Relaxed structures from a DFT study of perovskite CaTiO3 with 1 Sc for Ti and 1 F for O in 8 formula units; lowest arrangement found, stress-free

They can include metastable forms, forms that only their symmetry keeps from distorting, and reference structures, such as a clean host or a free molecule. Many lattices were held, and may come from another functional. Learned potentials proposed many of the starting structures, and made any amorphous part.

A crystal, started in the perovskite structure (8 Ca, 1 F, 23 O, 1 Sc and 7 Ti atoms), relaxed in PBEsol with the lattice free:
40
Lattice="7.6239 0.0044 -0.0096 0.0043 7.686 0.0933 -0.0096 0.0932 7.6502" pbc="T T T"
O 6.015 1.628 0.012
O 2.215 6.191 0.125
Ca 3.805 0.139 0.234
Ca 3.865 4.045 0.254
O 3.81 2.15 1.582
O 1.608 3.868 1.591
O 5.998 3.87 1.627
O 7.597 6.154 1.72
Ti 5.712 1.928 1.925
Ti 1.91 1.892 1.992
Ti 1.881 5.721 1.957
Ti 5.712 5.756 1.996
O 5.435 0.039 2.216
O 3.811 5.431 2.203
O 2.189 0.06 2.274
O 7.616 1.747 2.284
Ca 7.616 3.744 3.643
Ca 7.566 7.465 3.688
O 5.41 2.294 3.839
O 1.53 5.481 3.821
Ca 3.868 0.272 3.926
O 2.2 2.321 3.857
O 6.047 5.496 3.857
Ca 3.853 4.047 4.059
F 1.464 0.132 5.324
O 3.867 6.11 5.339
O 6.069 0.11 5.405
O 0 2.416 5.566
Ti 5.785 1.942 5.724
Ti 1.986 2.12 5.838
Sc 1.912 5.795 5.816
Ti 5.685 5.783 5.849
O 3.776 1.531 5.945
O 5.356 3.92 6.082
O 2.325 3.859 6.172
O 7.547 5.619 6.225
O 1.585 1.651 7.645
Ca 7.57 3.718 7.578
Ca 7.577 7.621 7.564
O 5.349 6.184 7.713
